Calculations on MoAl5 (P6_322) with r²SCAN yield a near-Fermi-level density of states (DOS, window half-width ≈ 0.4 eV) of 0.184 states/eV per atom. Calculations on Ga substituting for Zn (site 2 of 4) in Hf3VZn8 (Cm) (1 in 24) with vdW-DF-cx yield a near-Fermi-level density of states (DOS, window half-width ≈ 0.4 eV) of 0.693 states/eV per atom, a spin polarisation near the Fermi level of -19.17 %, a net spin magnetic moment per cell of 5.441 μ_B and a largest atomic spin magnetic moment of 2.009 μ_B. With r2SCAN+rVV10, we obtain for the neutral Au vacancy (next to 8 Al and 3 Au) in CoAu3Al6 (P3m1) (supercell of 40 atoms) a near-Fermi-level density of states (DOS, window half-width ≈ 0.4 eV) of 0.220 states/eV per atom. Calculations on Hf2ZrIr9 (P4/mmm) with HSE yield a near-Fermi-level density of states (DOS, window half-width ≈ 0.4 eV) of 0.506 states/eV per atom, a G_Hill of 189.6 GPa, a modulus of elasticity (Hill average) of 471.5 GPa, an elastic modulus C11 of 483.3 GPa, an elastic modulus C12 of 219.9 GPa and an elastic modulus C13 of 215.3 GPa. Calculations on Zr4ZnGa (P4/mcc) with LDA yield a near-Fermi-level density of states (DOS, window half-width ≈ 0.4 eV) of 1.174 states/eV per atom. With vdW-DF3-opt1, we obtain for Nb2WSi2 (P4/mbm) a near-Fermi-level density of states (DOS, window half-width ≈ 0.4 eV) of 0.593 states/eV per atom. With r²SCAN, we obtain for LuScAg4O8 (I-4) a near-Fermi-level density of states (DOS, window half-width ≈ 0.4 eV) of 0.514 states/eV per atom and an alloy formation enthalpy from the I41/a parent compounds ScAg2O4 and LuAg2O4 of 1.529 meV atom⁻¹. With HSE, we obtain for ordered In0.125Ga0.875 (I4/mmm) a near-Fermi-level density of states (DOS, window half-width ≈ 0.4 eV) of 0.361 states/eV per atom. Calculations on the neutral Ta vacancy in a sheet of NiTa2S6 (supercell of 27 atoms) with HSE yield a near-Fermi-level density of states (DOS, window half-width ≈ 0.4 eV) of 0.128 states/eV per atom. With GGA-PBEsol, we obtain for the neutral Ca vacancy in CaPt2ZnSi (P4/nmm) (supercell of 30 atoms) a near-Fermi-level density of states (DOS, window half-width ≈ 0.4 eV) of 0.434 states/eV per atom. Calculations on an Ir atom occupying a Ta lattice site in α-tantalum hemicarbide (P-3m1) (doped with 8.33% iridium) with r²SCAN yield a near-Fermi-level density of states (DOS, window half-width ≈ 0.4 eV) of 0.317 states/eV per atom. Calculations on a B atom occupying a C lattice site in Sc2RuAgC (P4/mmm) (1 out of 6) with r2SCAN+rVV10 yield a near-Fermi-level density of states (DOS, window half-width ≈ 0.4 eV) of 0.522 states/eV per atom. With MS1, we obtain for a Pt atom occupying a Ti lattice site (6-fold site) in titanium monoxide (P-62m) (1 out of 18) a near-Fermi-level density of states (DOS, window half-width ≈ 0.4 eV) of 0.235 states/eV per atom. Calculations on a Re atom occupying a Ge lattice site in beta-molybdenum digermanide (I4/mmm) (1 out of 18) with LDA yield a near-Fermi-level density of states (DOS, window half-width ≈ 0.4 eV) of 0.408 states/eV per atom. Calculations on a Pb atom occupying a Ta lattice site in TaPd2 (Immm) (1 out of 9) with mBEEF yield a near-Fermi-level density of states (DOS, window half-width ≈ 0.4 eV) of 0.562 states/eV per atom. With HSE, we obtain for a neutral Mo-on-Hf antisite (site 2 of 2) in Hf2Ta5MoC6 (P1) (28-atom cell) a near-Fermi-level density of states (DOS, window half-width ≈ 0.4 eV) of 0.264 states/eV per atom. With GGA-PBEsol, we obtain for LaAu3In4 (P4/mmm) a near-Fermi-level density of states (DOS, window half-width ≈ 0.4 eV) of 0.428 states/eV per atom. With r²SCAN, we obtain for the neutral La vacancy (next to 2 P, 1 Sb and 3 Te) in La8SbP3Te4 (R-3m) (supercell of 32 atoms) a near-Fermi-level density of states (DOS, window half-width ≈ 0.4 eV) of 0.363 states/eV per atom. Calculations on a Bi atom occupying a Ni lattice site in epsilon-FeSi-type nickel monosilicide (1 out of 16) with optB88-vdW (remark: doubtful: the average over energy may be far from the value at the Fermi level itself, and can even change the other way) yield a near-Fermi-level density of states (DOS, window half-width ≈ 0.4 eV) of 0.392 states/eV per atom. Calculations on a substitutional Ti dopant (14-fold site) in A15 chromium (1 out of 32) with r2SCAN+rVV10 yield a near-Fermi-level density of states (DOS, window half-width ≈ 0.4 eV) of 0.706 states/eV per atom. Calculations on the neutral Ir vacancy (next to 6 La and 1 Rh) in La6RuIr2Rh (R3) (supercell of 30 atoms) with GGA-PBEsol yield a near-Fermi-level density of states (DOS, window half-width ≈ 0.4 eV) of 0.641 states/eV per atom. With r2SCAN+rVV10, we obtain for the neutral La vacancy in CaLaNi4In2 (Pmm2) (supercell of 32 atoms) a near-Fermi-level density of states (DOS, window half-width ≈ 0.4 eV) of 0.756 states/eV per atom. Calculations on the neutral Mo vacancy (site 2 of 2) in W3Mo4 (I4/mmm) (supercell of 35 atoms) with MS-PBEl yield a near-Fermi-level density of states (DOS, window half-width ≈ 0.4 eV) of 0.556 states/eV per atom. With r2SCAN+rVV10, we obtain for TiCu2Al (P2/m) a near-Fermi-level density of states (DOS, window half-width ≈ 0.4 eV) of 0.787 states/eV per atom.